DFT results

Calculations on Ru interstitial at the perfect 60° dislocation in silicon in Fd-3m (Burgers vector 1/2⟨110⟩, line along ⟨110⟩, glide plane (111), core structure: glide set, with a 5/7 ring and its core atoms paired along the line, one defect per 15.4 Å of line) with r2SCAN (remark: not checked against measurements) yield an ε(0/-1) − E_VBM in the bulk of 0.77 eV.
Calculations on the As vacancy at the Ga core of the perfect 60° dislocation in GaAs in F-43m (Burgers vector 1/2⟨110⟩, line along ⟨110⟩, glide plane (111), core structure: glide set, with a 5/7 ring and a single period, one defect per 16.0 Å of line) with HSE06 on r²SCAN geometries (remark: not checked against measurements; includes the potential of a charged line, which depends on the cell) yield a (+1/-1) transition level above the bulk valence band maximum for the defect at the dislocation core of 0.35 eV.
Calculations on Mo on Si's site at the C core of the Frank partial of vacancy type in SiC in P63mc (4H polytype, Burgers vector 1/4[0001], line along ⟨11-20⟩, fault plane (0001), lowest core structure found, one defect per 12.3 Å of line) with r2SCAN (remark: not checked against measurements) yield a (+1/0) transition level above the bulk valence band maximum for the defect at the dislocation core of 0.79 eV, an ε(+2/+1) − E_VBM in the bulk of 0.33 eV and an ε(+1/0) − E_VBM in the bulk of 0.88 eV.
Calculations on the P vacancy at the P core of the 30° Shockley partial in InP in F-43m (Burgers vector 1/6⟨112⟩, line along ⟨110⟩, glide plane (111), core structure: glide set, with its core atoms paired along the line, one defect per 16.7 Å of line) with HSE06 on r²SCAN geometries (remark: not checked against measurements; includes the potential of a charged line, which depends on the cell) yield a (+1/-1) transition level above the bulk valence band maximum for the defect at the dislocation core of 0.60 eV.
Calculations on Cu interstitial at the Sb-core 90° Shockley partial dislocation in gallium antimonide in F-43m (Burgers vector 1/6⟨112⟩, line along ⟨110⟩, glide plane (111), core structure: glide set, with the double-period reconstruction, one defect per 17.3 Å of line) with r2SCAN (remark: not checked against measurements; includes the potential of a charged line, which depends on the cell) yield a (-1/-3) transition level above the bulk valence band maximum for the defect at the dislocation core of 0.12 eV.
With r2SCAN, we obtain for Zn vacancy at the pure-edge threading dislocation with b = a in zinc oxide in P63mc (Burgers vector 1/3⟨11-20⟩, line along [0001], glide plane (1-100), core structure: 8 ring, one defect per 10.4 Å of line) (remark: not checked against measurements) a (0/-1) transition level above the bulk valence band maximum for the defect at the dislocation core of 0.25 eV, a (-1/-2) transition level above the bulk valence band maximum for the defect at the dislocation core of 0.89 eV, an ε(0/-1) − E_VBM in the bulk of 0.21 eV and an ε(-1/-2) − E_VBM in the bulk of 0.54 eV.
With HSE06 on r²SCAN geometries, we obtain for interstitial H at the P core of the Lomer edge dislocation in GaP in F-43m (Burgers vector 1/2⟨110⟩, line along ⟨110⟩, glide plane (001), core structure: 5/7 ring, one defect per 15.4 Å of line) (remark: not checked against measurements; includes the potential of a charged line, which depends on the cell; the crystal between the cell's cores is strongly sheared) a (+1/-1) transition level above the bulk valence band maximum for the defect at the dislocation core of 0.81 eV.
Calculations on Li interstitial at an a-type TED in aluminum nitride in P63mc (Burgers vector 1/3⟨11-20⟩, line along [0001], glide plane (1-100), core structure: 4 ring, one defect per 10.0 Å of line) with r2SCAN (remark: not checked against measurements) yield a (+1/0) transition level above the bulk valence band maximum for the defect at the dislocation core of 2.20 eV and a (0/-1) transition level above the bulk valence band maximum for the defect at the dislocation core of 3.01 eV.
Calculations on Au_Al substitutional defect at a 90° Shockley partial with Sb core in aluminum antimonide in F-43m (Burgers vector 1/6⟨112⟩, line along ⟨110⟩, glide plane (111), core structure: glide set, with the double-period reconstruction, one defect per 17.5 Å of line) with HSE06 on r²SCAN geometries (remark: not checked against measurements; includes the potential of a charged line, which depends on the cell) yield a (-1/-2) transition level above the bulk valence band maximum for the defect at the dislocation core of 0.66 eV.
With r2SCAN, we obtain for the Al vacancy at the Al core of the 90° Shockley partial in AlAs in F-43m (Burgers vector 1/6⟨112⟩, line along ⟨110⟩, glide plane (111), core structure: glide set, with the double-period reconstruction, one defect per 16.1 Å of line) (remark: not checked against measurements) an ε(+3/+1) − E_VBM in the bulk of 0.27 eV, an ε(+1/0) − E_VBM in the bulk of 0.34 eV, an ε(0/-1) − E_VBM in the bulk of 0.56 eV, an ε(-1/-2) − E_VBM in the bulk of 0.85 eV and an ε(-2/-3) − E_VBM in the bulk of 1.19 eV.
With r2SCAN, we obtain for chromium on the gallium sublattice at a threading edge dislocation with b = 1/3⟨11-20⟩ in gallium nitride in P63mc (Burgers vector 1/3⟨11-20⟩, line along [0001], glide plane (1-100), core structure: 8 ring, one defect per 10.4 Å of line) (remark: not checked against measurements) a (+1/0) transition level above the bulk valence band maximum for the defect at the dislocation core of 1.24 eV, a (0/-1) transition level above the bulk valence band maximum for the defect at the dislocation core of 1.97 eV and an ε(+1/0) − E_VBM in the bulk of 1.82 eV.